First-principles data

tetragonal hafnia in P42/nmc, no. 137, Cd at the Hf position / HSE06 / nearest-neighbor Cd-O distance (charge state 0) 2.21 Å / Cd displacement from the ideal lattice site, charge state 0 0.13 Å / nearest-neighbor Cd-O distance (charge state -2) 2.23 Å / Cd displacement from the ideal lattice site, charge state -2 0.01 Å
ordered Hf0.5Zr0.5O2 in P-1, no. 2, Cd at the Zr position, chemically ordered alloy / HSE06 / nearest-neighbor Cd-O distance (charge state +1) 2.14 Å / Cd displacement from the ideal lattice site, charge state +1 0.28 Å / nearest-neighbor Cd-O distance (charge state 0) 2.15 Å / Cd displacement from the ideal lattice site, charge state 0 0.23 Å / nearest-neighbor Cd-O distance (charge state -2) 2.17 Å / Cd displacement from the ideal lattice site, charge state -2 0.07 Å
monoclinic tungsten(VI) oxide in P21/c, no. 14, Cd at the W position / HSE06 / nearest-neighbor Cd-O distance (charge state +1) 2.13 Å / Cd displacement from the ideal lattice site, charge state +1 0.36 Å / nearest-neighbor Cd-O distance (charge state 0) 2.10 Å / Cd displacement from the ideal lattice site, charge state 0 0.25 Å / nearest-neighbor Cd-O distance (charge state -4) 2.14 Å / Cd displacement from the ideal lattice site, charge state -4 0.10 Å